DFT results

## Ru6Y2CsGe4As2 [I4/mmm]
r2SCAN results
weighted surface energy of the Wulff shape: 0.71 J/m^2
Wulff area fraction of the main facet family: 69 %
equilibrium crystal shape (ECS) flatness: 4.55
elongation of the equilibrium crystal habit: 1
Wulff crystal sphericity: 0.65
E_form (5 nm NP): -0.479 eV/atom

## Ta4N5 [I4/m]
r2SCAN results
weighted surface energy of the Wulff shape: 1.60 J/m^2
Wulff area fraction of the main facet family: 60 %
equilibrium crystal shape (ECS) flatness: 1.02
elongation of the equilibrium crystal habit: 1
Wulff crystal sphericity: 0.83
E_form (5 nm NP): -1.108 eV/atom

## Ca2PdC6 [P-3m1]
r2SCAN results
weighted surface energy of the Wulff shape: 0.71 J/m^2
Wulff area fraction of the main facet family: 58 %
equilibrium crystal shape (ECS) flatness: 4.5
elongation of the equilibrium crystal habit: 1
Wulff crystal sphericity: 0.65
E_form (5 nm NP): -0.082 eV/atom

## ScLaGe [I4/mmm]
r2SCAN results
weighted surface energy of the Wulff shape: 0.91 J/m^2
Wulff area fraction of the main facet family: 44 %
equilibrium crystal shape (ECS) flatness: 1.61
elongation of the equilibrium crystal habit: 1
Wulff crystal sphericity: 0.88
E_form (5 nm NP): -0.630 eV/atom

## NiCs4As2 [R-3m]
r2SCAN results
weighted surface energy of the Wulff shape: 0.16 J/m^2
Wulff area fraction of the main facet family: 62 %
equilibrium crystal shape (ECS) flatness: 1.22
elongation of the equilibrium crystal habit: 1
Wulff crystal sphericity: 0.84
E_form (5 nm NP): -0.377 eV/atom

## Hf6CsTe2Se2 [P4mm]
r²SCAN+rVV10 results
weighted surface energy of the Wulff shape: 0.62 J/m^2
Wulff area fraction of the main facet family: 57 %
equilibrium crystal shape (ECS) flatness: 3.01
elongation of the equilibrium crystal habit: 1
Wulff crystal sphericity: 0.75
E_form (5 nm NP): -0.736 eV/atom

## Bi8W44Zr8Cs [P4/mmm]
r²SCAN+rVV10 results
weighted surface energy of the Wulff shape: 0.54 J/m^2
Wulff area fraction of the main facet family: 85 %
equilibrium crystal shape (ECS) flatness: 10.83
elongation of the equilibrium crystal habit: 1
Wulff crystal sphericity: 0.42

## CoNi2CuTe8 [P-3m1]
r²SCAN+rVV10 results
weighted surface energy of the Wulff shape: 0.49 J/m^2
Wulff area fraction of the main facet family: 35 %
equilibrium crystal shape (ECS) flatness: 1.73
elongation of the equilibrium crystal habit: 1
Wulff crystal sphericity: 0.89
E_form (5 nm NP): -0.068 eV/atom

## CsScTe2 [I4/mcm]
r²SCAN+rVV10 results
weighted surface energy of the Wulff shape: 0.28 J/m^2
Wulff area fraction of the main facet family: 38 %
equilibrium crystal shape (ECS) flatness: 1
elongation of the equilibrium crystal habit: 1.59
Wulff crystal sphericity: 0.90
E_form (5 nm NP): -1.276 eV/atom

## InCd8Ni9Mn3 [Pm]
r2SCAN results
weighted surface energy of the Wulff shape: 0.83 J/m^2
Wulff area fraction of the main facet family: 35 %
equilibrium crystal shape (ECS) flatness: 1.06
elongation of the equilibrium crystal habit: 1.66
Wulff crystal sphericity: 0.85
E_form (5 nm NP): 0.123 eV/atom

## VTiCN [R3m]
r2SCAN results
weighted surface energy of the Wulff shape: 1.44 J/m^2
Wulff area fraction of the main facet family: 100 %
equilibrium crystal shape (ECS) flatness: 1
elongation of the equilibrium crystal habit: 1
Wulff crystal sphericity: 0.81
E_form (5 nm NP): -1.061 eV/atom

## SbTe2 [C2/m]
r²SCAN+D4 results
weighted surface energy of the Wulff shape: 0.25 J/m^2
Wulff area fraction of the main facet family: 29 %
equilibrium crystal shape (ECS) flatness: 1.09
elongation of the equilibrium crystal habit: 1.09
Wulff crystal sphericity: 0.92
E_form (5 nm NP): 0.002 eV/atom

## Zn4YKP4 [P-3m1]
r²SCAN+rVV10 results
weighted surface energy of the Wulff shape: 0.65 J/m^2
Wulff area fraction of the main facet family: 78 %
equilibrium crystal shape (ECS) flatness: 1.02
elongation of the equilibrium crystal habit: 1
Wulff crystal sphericity: 0.85
E_form (5 nm NP): -0.614 eV/atom

## Bi6Te2S [P-3m1]
r²SCAN+D4 results
weighted surface energy of the Wulff shape: 0.32 J/m^2
Wulff area fraction of the main facet family: 55 %
equilibrium crystal shape (ECS) flatness: 2.45
elongation of the equilibrium crystal habit: 1
E_form (5 nm NP): -0.076 eV/atom

## Zr5Bi2O13 [P21/c]
PBEsol results
weighted surface energy of the Wulff shape: 0.61 J/m^2
Wulff area fraction of the main facet family: 63 %
equilibrium crystal shape (ECS) flatness: 3.1
elongation of the equilibrium crystal habit: 1.06
Wulff crystal sphericity: 0.72
E_form (5 nm NP): -2.838 eV/atom

## Cu3LaO4 [Pm-3n]
PBEsol results
weighted surface energy of the Wulff shape: 0.79 J/m^2
Wulff area fraction of the main facet family: 100 %
equilibrium crystal shape (ECS) flatness: 1
elongation of the equilibrium crystal habit: 1
Wulff crystal sphericity: 0.95
E_form (5 nm NP): -1.374 eV/atom

## Sc2CBr [P63/mmc]
r2SCAN results
weighted surface energy of the Wulff shape: 0.84 J/m^2
Wulff area fraction of the main facet family: 49 %
equilibrium crystal shape (ECS) flatness: 2.21
elongation of the equilibrium crystal habit: 1
Wulff crystal sphericity: 0.82
E_form (5 nm NP): -1.063 eV/atom

## CsLa7Ge3Te5 [P21/m]
r2SCAN results
weighted surface energy of the Wulff shape: 0.45 J/m^2
Wulff area fraction of the main facet family: 47 %
equilibrium crystal shape (ECS) flatness: 1.64
elongation of the equilibrium crystal habit: 1
Wulff crystal sphericity: 0.82
E_form (5 nm NP): -1.411 eV/atom

## Hf5Sc17CsSe24S12 [P2/m]
r²SCAN+rVV10 results
weighted surface energy of the Wulff shape: 0.25 J/m^2
Wulff area fraction of the main facet family: 74 %
equilibrium crystal shape (ECS) flatness: 5.31
elongation of the equilibrium crystal habit: 1.12
Wulff crystal sphericity: 0.57
E_form (5 nm NP): -1.833 eV/atom

## Fe6GeSb3 [P63/m]
r2SCAN results
weighted surface energy of the Wulff shape: 0.57 J/m^2
equilibrium crystal shape (ECS) flatness: 1
elongation of the equilibrium crystal habit: 2.14
Wulff crystal sphericity: 0.87
E_form (5 nm NP): 0.184 eV/atom

## Tl2Nb5Te2 [I4/mmm]
PBEsol results
weighted surface energy of the Wulff shape: 0.42 J/m^2
Wulff area fraction of the main facet family: 71 %
equilibrium crystal shape (ECS) flatness: 4.8
elongation of the equilibrium crystal habit: 1
E_form (5 nm NP): -0.044 eV/atom

## PbO2 [P21/c]
r2SCAN results
weighted surface energy of the Wulff shape: 0.94 J/m^2
Wulff area fraction of the main facet family: 23 %
equilibrium crystal shape (ECS) flatness: 1.06
elongation of the equilibrium crystal habit: 1.15
Wulff crystal sphericity: 0.93
E_form (5 nm NP): -0.855 eV/atom

## ordered Nd2Te0.5Se2.5 [I-4]
r2SCAN results
weighted surface energy of the Wulff shape: 0.53 J/m^2
equilibrium crystal shape (ECS) flatness: 1.21
elongation of the equilibrium crystal habit: 1
Wulff crystal sphericity: 0.93
E_form (5 nm NP): -1.969 eV/atom

## Zr2AlSiTe2 [P-4m2]
r2SCAN results
weighted surface energy of the Wulff shape: 0.41 J/m^2
Wulff area fraction of the main facet family: 72 %
equilibrium crystal shape (ECS) flatness: 5.84
elongation of the equilibrium crystal habit: 1
Wulff crystal sphericity: 0.59
E_form (5 nm NP): -0.685 eV/atom

## LiZn3S3Cl [Pmn21]
r²SCAN+rVV10 results
weighted surface energy of the Wulff shape: 0.51 J/m^2
Wulff area fraction of the main facet family: 46 %
equilibrium crystal shape (ECS) flatness: 1.75

## NbBiCs5O3 [Cmc21]
r²SCAN+rVV10 results
weighted surface energy of the Wulff shape: 0.21 J/m^2
Wulff area fraction of the main facet family: 47 %
equilibrium crystal shape (ECS) flatness: 1.26
elongation of the equilibrium crystal habit: 1.13
Wulff crystal sphericity: 0.91
E_form (5 nm NP): -1.510 eV/atom

## RbAlSi [P4/nmm]
r²SCAN+rVV10 results
weighted surface energy of the Wulff shape: 0.28 J/m^2
Wulff area fraction of the main facet family: 67 %
equilibrium crystal shape (ECS) flatness: 3.86
elongation of the equilibrium crystal habit: 1
Wulff crystal sphericity: 0.67
E_form (5 nm NP): -0.040 eV/atom

## AlPt2Sr2 [Immm]
PBEsol results
weighted surface energy of the Wulff shape: 0.82 J/m^2
Wulff area fraction of the main facet family: 32 %
equilibrium crystal shape (ECS) flatness: 1.34
elongation of the equilibrium crystal habit: 1.06
Wulff crystal sphericity: 0.93
E_form (5 nm NP): -0.685 eV/atom

## TcMnO5 [I-4]
r2SCAN results
weighted surface energy of the Wulff shape: 0.27 J/m^2
Wulff area fraction of the main facet family: 63 %
equilibrium crystal shape (ECS) flatness: 1.19
elongation of the equilibrium crystal habit: 1
Wulff crystal sphericity: 0.91
E_form (5 nm NP): -1.609 eV/atom

## ScGe5Nb18S36 [P321]
r2SCAN results
weighted surface energy of the Wulff shape: 0.21 J/m^2
Wulff area fraction of the main facet family: 85 %
equilibrium crystal shape (ECS) flatness: 11.35
elongation of the equilibrium crystal habit: 1
Wulff crystal sphericity: 0.41

## monoclinic Dy2O3 [C2/m]
r2SCAN results
weighted surface energy of the Wulff shape: 1.13 J/m^2
Wulff area fraction of the main facet family: 26 %
equilibrium crystal shape (ECS) flatness: 1.25
elongation of the equilibrium crystal habit: 1.03
Wulff crystal sphericity: 0.88
E_form (5 nm NP): -3.753 eV/atom

## TaHf2N3 [P-3m1]
r2SCAN results
weighted surface energy of the Wulff shape: 1.51 J/m^2
Wulff area fraction of the main facet family: 81 %
equilibrium crystal shape (ECS) flatness: 1.02
elongation of the equilibrium crystal habit: 1
Wulff crystal sphericity: 0.84
E_form (5 nm NP): -1.433 eV/atom